First-principles data

When an In atom (bonded to 5 O; to 6 O without the defect; 3.78 Å from the defect) at interstitial H (charge +1; as a hydroxyl; nearest metals Zn at 2.4 Å, Zn at 2.5 Å, In at 2.6 Å, In at 2.9 Å and Zn at 2.9 Å) in amorphous In-Zn oxide (In:Zn = 1:3) is calculated with r2SCAN (remark: such values missed their lab check, which had only other elements; a learned potential made the glass; includes a lasting rearrangement of the glass), the quadrupole coupling C_Q of ¹¹⁵In is 273 MHz and the field-gradient asymmetry η is 0.69.
When vacancy-mediated scandium diffusion in C2 Si1 Ti3 in P63/mmc (occupying the Si lattice site, associated with a missing Si atom) is calculated with PBEsol on r²SCAN geometries (remark: the same calculation in r2SCAN missed its lab check; diffusion in real samples may be far faster), the activation energy of diffusion with equilibrium vacancies (against bulk Si) is 3.51 eV.
When a Zn atom (neighbours O at 1.92, 2.00 and 2.09 Å; H at 1.67 Å; nearest metal Zn at 2.87 Å; 1.67 Å from the defect) at an O vacancy holding two H (charge +2; as one H on metal and a hydroxyl; the missing O was bonded to 4 Zn; nearest metals Zn at 1.9 Å, Zn at 1.9 Å, Zn at 2.3 Å, Zn at 2.9 Å and Zn at 3.1 Å) in Ga-Zn-O in the amorphous phase (Ga:Zn at. ratio 1:5) is calculated with LAK on r²SCAN geometries (remark: such values missed their lab check; a learned potential made the glass), the quadrupole coupling C_Q of ⁶⁷Zn is 19.4 MHz and the field-gradient asymmetry η is 0.24.
We ran r²SCAN on HSE06 geometries on a zirconium substitutional on hafnium in ferroelectric orthorhombic HfO2 (charge -1, spin 1/2, about C1 symmetry, nucleus: O with 2 Hf at 2.02 to 2.07 Å and 1 Zr at 2.16 Å, 2.16 Å from the atom with the most spin) (remark: the electron may be partly the host's own; in a test radical the isotropic part was over 25% off the all-electron value) and found that its isotropic ¹⁷O hyperfine coupling a is 1.25 MHz and its axial ¹⁷O hyperfine coupling b (A∥ = a + 2b) is -1.65 MHz.
When a non-defective O atom near the GeO2/Ge(001) interface (0.6 Å into the amorphous GeO2 from interface 1, total charge +1, reaction: H in a bond of the channel → H on the interface's O) is calculated with HSE06 (remark: one path at one site in one model; an end point may not be fully relaxed; the path dips below its start; the reactants have a lower arrangement; not checked against measurements), the reaction energy (final less initial state) is -1.36 eV.
We ran CCSD(T)//PBE0-D3(BJ) on the gas-phase reaction Fe(C6H6)(C4H6) → Fe(C6H6) + butadiene (C4H6: butadiene) (remark: not checked against measurements; a large T1 diagnostic; the program warned about an electronic state) and found that its bond dissociation enthalpy at 298 K is 288.2 kJ/mol.
We ran DD-PBE0 on HSE06 geometries on a technetium substitutional on indium in bixbyite In2O3 (charge +3, spin 1/2, on the In site with 6 O at a mean 2.19 Å, about C2 symmetry, nucleus: In with 5 O at 2.12 to 2.18 Å, 3.49 Å from the atom with the most spin, mean of 2 alike) and found that its quadrupole coupling eQVzz/h of ¹¹⁵In is 229 MHz and its net spin on the atom (in its Voronoi cell) is 0.002 electrons.
We ran optB88-vdW//rev-vdW-DF2 on Ru(C2H5)Cp(CO)2 adsorbed on Ru(10-15) precovered with 1.8 (Cp) per nm² (surface cell area 1.69 nm²) (remark: the same calculation in rev-vdW-DF2 missed its lab check on clean surfaces; it binds differently on the clean surface) and found that its change in adsorption energy from the clean surface (positive if weaker) is 0.14 eV.
When a silicon substitutional on gallium neighboring a vacancy on the gallium sublattice in gallium arsenide (GaAs) (charge 0, spin 1, about C1 symmetry, nucleus: Ga with 4 As at 2.45 to 2.52 Å, 5.95 Å from the atom with the most spin) is calculated with PBEsol on HSE06 geometries (remark: the ground state is unsure), the net spin on the atom (in its Voronoi cell) is 0.019 electrons.
We ran TASK on a Ge vacancy near the interface of SiO2 on Si0.75Ge0.25(110) strained to Si (2.9 Å into the Si0.75Ge0.25 from interface 1, at a site bonded to 1 Ge + 3 Si) (remark: one site in one model; not converged with the cell's size; the same calculation in HSE06 missed its lab check) and found that its effective correlation energy U (charge -1) is 0.35 eV.
We ran PBEsol on HSE06 geometries on a vanadium substitutional on silicon neighboring a vacancy on the carbon sublattice in 4H-SiC (4H polytype, charge -2, spin 1/2, on the hexagonal site of C and the quasi-cubic site of Si, about Cs symmetry, nucleus: Si with 3 C at 1.91 to 1.92 Å and 1 V at 2.49 Å, 2.49 Å from the atom with the most spin) (remark: the isotropic part lacks core polarization) and found that its isotropic ²⁹Si hyperfine coupling a is 57.7 MHz and its axial ²⁹Si hyperfine coupling b (A∥ = a + 2b) is 4.34 MHz.
We ran r²SCAN on r²SCAN+rVV10 geometries on reacted NF3 (split into F2N (on As) and F (on Ga and In)) on bare In0.5Ga0.5As(110) (coverage 0.69 per nm²) (remark: the alloy is an ordered stand-in; other products may be lower) and found that its shift of the vacuum level by the adsorbate (relative to the adsorbate-free surface) is 0.43 eV.
We ran PBEsol on Mn occupying Mo sites at the coincidence-lattice interface of tetragonal MoSi2(110) against Ta-terminated TaN(0001) (WC structure) (one solute per 0.71 nm² of interface, lattice-matched at 4:9 surface cells with a 0.1° twist, mismatch strain of 2.8% and 2.5% taken up by TaN) (remark: the same calculation in r2SCAN missed its lab check; an idealized interface, with no sites tried inside the TaN; the conductor would break within itself first) and found that its Rice-Wang change in the work of separation per solute atom (negative if embrittling) (solute on the MoSi2 fracture surface) is -0.06 eV.
When an O atom (bonded to 3 Zn; to 4 Zn without the defect; 2.44 Å from the defect) at an O vacancy (charge 0; the missing O was bonded to 4 Zn; nearest metals Zn at 1.6 Å, Zn at 1.8 Å, Zn at 1.8 Å, Zn at 2.2 Å and Zn at 2.7 Å) in In-Zn-O in the amorphous phase (In:Zn at. ratio 1:5) is calculated with LAK on r²SCAN geometries (remark: such values missed their lab check; a learned potential made the glass; it may ionize in a larger cell; the sign means little, as η is near 1), the quadrupole coupling C_Q of ¹⁷O is -2.77 MHz.
We ran r²SCAN on HSE06 geometries on F on O's site next to a vacancy of Mg in MgO in Fm-3m (charge 0, spin 1/2, about C4v symmetry, nucleus: Mg with 6 O at 2.01 to 2.23 Å, 2.23 Å from the atom with the most spin) (remark: HSE06, which gave the structure, may spread the hole too far; the isotropic part lacks core polarization) and found that its isotropic ²⁵Mg hyperfine coupling a is 4.37 MHz and its axial ²⁵Mg hyperfine coupling b (A∥ = a + 2b) is -0.62 MHz.
We ran HSE06-D3(BJ)//r²SCAN+rVV10 on the reaction N-SiH2(NEt2)* + NH2 → N-SiH2(NEtCHMe)* + NH3 (hydrogen abstraction by a radical; following N-H* + SiH2(NEt2)2 → N-SiH2(NEt2)* + HNEt2; the grafted Si is bonded to one NH of the surface) on β-Si3N4(0001) with 6.0 NH2 and 6.0 NH per nm² (1.50 nm² cell) (remark: not checked against measurements) and found that its reaction energy (from the separated reactants to the separated products) is -0.82 eV, its reaction energy (from the separated reactants to the adsorbed products, before desorption) is -0.97 eV and its desorption energy of the gaseous product is 0.16 eV.
When a single chromium adatom at the B-type step edge, with its triangular microfacet, on platinum (111) is calculated with PBEsol, the distance to the nearest Pt atom (at the step's foot) is 2.45 Å, the Bader charge (at the step's foot) is 0.95 e and the magnitude of its Hirshfeld spin moment (at the step's foot) is 3.30 μB.
We ran r2SCAN on Cl_i defect in amorphous In-Ga-Zn oxide, cation ratio In:Ga:Zn = 2:3:1 (mean of the values at the individual sites) (remark: a learned potential made the glass; not checked against measurements; a lower hop is often missed; one hop doesn't show how mobile it is) and found that its lowest single-hop barrier (charge -1, Cl moves to another place) is 1.13 eV.
We ran RPBE//rev-vdW-DF2 on the reaction Ir(CH2CHCHCH2)Cp(g) → Ir(s) + 9/2 C2H2(g) + H2(g) (remark: this method missed its lab check, putting depositions too far uphill) and found that its electronic reaction energy is 8.19 eV, its reaction free energy with each gas at 1 bar (200 °C) is 4.14 eV, its reaction free energy with each gas at 1 bar (300 °C) is 3.41 eV and its reaction free energy with each gas at 1 bar (400 °C) is 2.68 eV.
We ran PBEsol on the band of the Hf-O stretch of OH bonded to Hf (mixed with the motion of the slab's own bonds; Hf-O stretch of O bonded to Hf and Si; 2 modes per cell) at the reacting site after the step O-HfI3* + H2O → O-HfI2(OH)* + HI (earlier: HfI4 binds at O-H and loses I as HI) on alpha-cristobalite SiO2 (101) surface carrying 4.9 × 10¹⁴ single silanols/cm² (cell area 1.6 nm²) (remark: the product may have lower forms) and found that its mean length of the stretching bonds is 1.988 Å.
When an O atom (bonded to 1 In and 3 Zn; 3.62 Å from the defect) at interstitial H (charge +1; as a hydroxyl; nearest metals Zn at 2.5 Å, Zn at 2.6 Å, Zn at 2.6 Å, Zn at 2.7 Å and Zn at 2.9 Å) in In-Zn-O in the amorphous phase (In:Zn at. ratio 1:2) is calculated with r2SCAN (remark: not checked against measurements; a learned potential made the glass; without the cell's charged background, about 0.2 eV higher per unit of positive charge; with the core hole its sign may differ), the initial-state O 1s binding-energy shift (relative to its element's mean in the defect-free film) is 0.14 eV and the initial-state O 1s binding-energy shift (relative to the same atom without the defect) is 0.11 eV.
When CCHCHCHCC* → CCHCHCHC* + C* over the Si-terminated TiSi(210) surface, axes b < c < a is calculated with harmonic transition-state theory on rev-vdW-DF2 (remark: this method missed its lab check on barriers), the log10 of the forward rate constant in s⁻¹ (200 °C) is 0.5, the log10 of the forward rate constant in s⁻¹ (300 °C) is 2.7 and the log10 of the forward rate constant in s⁻¹ (400 °C) is 4.3.
We ran r2SCAN on oxygen interstitial defect in a-In-Zn-O, In/Zn = 5/1 (site where the defect resides as a peroxide in charge state 0, first O coordinated by In (2.13, 2.21 Å), second O by In (2.14, 2.33, 2.63 Å), Fermi level at the conduction band minimum, relative to ½O2) (remark: a learned potential made the glass; not checked against measurements, and a related check on crystals missed; one site in one model; includes a lasting rearrangement of the glass) and found that its formation energy (charge -2) is 0.20 eV.
When a zero-bias MIM junction of FE HfO2(001) (Pca2_1) with W(110) on both sides (8 cation planes thick, bcc W strained to fit the film, abrupt single-domain model, polarization counted from cubic fluorite, with 1/2 O removed and 1/2 N added for each outermost cation at its top interface, polarized away from the top interface) is calculated with PBEsol on r²SCAN+rVV10 geometries (remark: the same calculation in HSE06 missed its lab check), the electron barrier (interface that the polarization points away from) is 1.52 eV, the electron barrier (interface that the polarization points toward) is 2.04 eV, the hole barrier (interface that the polarization points away from) is 2.89 eV and the hole barrier (interface that the polarization points toward) is 2.37 eV.
We ran HSE06 + transition-state theory with a kT/h prefactor on oxygen vacancy near the a-HfO2/a-SiO2 interface (0.6 Å into the amorphous HfO2 from interface 2, total charge +2, reaction: H in the O vacancy + H on a nearby anion → the vacancy + H2) (remark: one path at one site in one model; may include a change elsewhere in the stack; the reactants have a lower arrangement; not checked against measurements) and found that its log10 of the zero-point-corrected forward rate per second (at 125 °C) is -2.8 and its log10 of the zero-point-corrected forward rate per second (at 400 °C) is 3.9.
We ran rev-vdW-DF2 on CH2OH adsorbed on the (111) face of rhodium with an existing adlayer of 1.3 acac/nm² (1.57 nm² cell, acac: acetylacetonate) (remark: this method missed its lab check on clean surfaces; the clean surface's cell may differ in width) and found that its change in adsorption energy from the clean surface (positive if weaker) is -0.02 eV.
When a surface Pd atom (bonded to 9 Pd, and to C of the adsorbate; 0.1 Å above the adsorbate-free surface's top heavy atom) beside reacted MgCp2 (split into C5H5Mg (on Pd) and C5H5 (on Pd)) on pristine palladium (111) substrate (adsorbed at a surface density of 0.95 × 10¹⁴ per cm²) is calculated with r²SCAN on r²SCAN+rVV10 geometries (remark: other products may be lower), the Bader charge of Pd (ground state) is 0.07 e and the Bader charge of Pd (with the core hole, counting its charge) is 0.24 e.
When an Al atom (in AlCl2; bonded to 2 Cl, and to Co of the surface) of reacted AlMeCl2 (split into AlCl2 (on Co) and CH3 (on Si)) on adsorbate-free (111) surface of CoSi2 with Si/Co/Si as its top three atomic layers (adsorbed at a surface density of 0.91 × 10¹⁴ per cm²) is calculated with PBEsol ΔSCF on r²SCAN+rVV10 geometries (remark: its lab check passed, but had no case like this; its calibration, in a metal, may not carry over; other products may be lower), the core-level Al 2p3/2 binding energy (from the Fermi level, calibrated to one measured line) is 73.50 eV.
We ran LAK on r²SCAN geometries on an O atom (bonded to 2 In and 1 Ga at 1.81 to 2.24 Å) in amorphous In-Ga-Zn oxide (In:Ga:Zn = 5:1:3) (defect-free, quenched sample 5) (remark: such values missed their lab check; a learned potential made the glass; the sign means little, as η is near 1) and found that its quadrupole coupling C_Q of ¹⁷O is -2.59 MHz.
We ran HISS on an O vacancy with added H near the interface of amorphous SiO2 on β-Ga2O3(-201) (1.0 Å deep, β-Ga2O3 side of interface 1) (remark: one site in one model; not checked against measurements) and found that its binding energy (positive if bound) relative to a free H atom (charge +1 before and after) is 3.93 eV and its binding energy (positive if bound) relative to a free H atom (Fermi level at the CBM of β-Ga2O3) is 2.79 eV.
We ran r2SCAN on a Si vacancy near the interface of Al2O3 on 4H-SiC(0001) (3.3 Å into the 4H-SiC from interface 1, the Si face, (0001), of 4H-SiC against Al2O3, at a site bonded to 4 C) (remark: one site in one model; a metastable level in HSE06; the defect moves or rebonds away from this site; the same calculation in HSE06 missed its lab check) and found that its transition level above valence band of 4H-SiC (+1/0) is 1.71 eV and its transition level above valence band of 4H-SiC (0/-1) is 1.21 eV.
We ran HSE06 on r²SCAN+rVV10 geometries on Pca2₁ HfO2 with Al on 6.25% and Ta on 6.25% of the cation sites ((001) film with ε_xx = ε_yy = 0% in the film plane, one Hf28Al2Ta2O64 SQS supercell, homogeneous reversal via space group Pbcm, O atoms traversing the cation planes) (remark: not checked against measurements) and found that its switching barrier is 193.6 meV per formula unit.